Calculated properties

crystal; symmetry; case; functional; distance from P to Hf (the 4th nearest Hf among the neighbors of P and of its starting site) [Å]; stretching force constant between P and Hf (the 4th nearest Hf among the neighbors of P and of its starting site) [eV/Å²]
monoclinic hafnium oxide; #14; substitutional phosphorus impurity at the oxygen site, threefold O site, charge +1, P relaxed off the site, like an interstitial beside a vacancy; GGA-PBEsol; 3.20; 0.6